{"formula": "Ga-Zn-O in the amorphous phase (Ga:Zn at. ratio 1:5)", "case": "Zn atom (bonded to 4 O; 2.57 Å from the defect) (the higher in coupling of 2 such) at interstitial H (charge +1; as a hydroxyl; nearest metals Zn at 2.3 Å, Zn at 2.3 Å, Zn at 2.5 Å, Zn at 2.6 Å and Zn at 2.6 Å)", "xc": "HSE06 on r²SCAN geometries", "remark": "such values missed their lab check; a learned potential made the glass", "C_Q (e²qQ/h) of ⁶⁷Zn [MHz]": 31.9}
{"formula": "Ga-Zn-O in the amorphous phase (Ga:Zn at. ratio 1:2)", "case": "Zn atom (bonded to 4 O at 1.89 to 2.04 Å), quenched, defect-free, sample ID 6", "xc": "r²SCAN with semicore states", "remark": "such values missed their lab check; a learned potential made the glass", "C_Q (e²qQ/h) of ⁶⁷Zn [MHz]": -21.3}
{"formula": "In-Zn-O in the amorphous phase (In:Zn at. ratio 1:5)", "case": "Zn atom (bonded to 4 O; 3.62 Å from the defect) at interstitial H (charge -1; as H on metal; nearest metals Zn at 1.6 Å, Zn at 1.9 Å, Zn at 2.1 Å, Zn at 3.0 Å and Zn at 3.1 Å)", "xc": "HSE06 on r²SCAN geometries", "remark": "such values missed their lab check; a learned potential made the glass; usually not the lowest form at this charge", "C_Q (e²qQ/h) of ⁶⁷Zn [MHz]": -16.4}